Simulation summary

Calculations on GaPbO3 [#162] with PBE0-1/3+SOC yield a mean atomic volume of 15.3 Å³ per atom.
Calculations on ScInN2 [#129] with DFT (r2SCAN) yield a mean atomic volume of 12.1 Å³ per atom.
Calculations on BaIr [#166] (under 4 GPa) with DFT-PBEsol yield a mean atomic volume of 26.8 Å³ per atom.
With DFT-PBEsol, we obtain for NaLiSe [#131] a mean atomic volume of 22.3 Å³ per atom.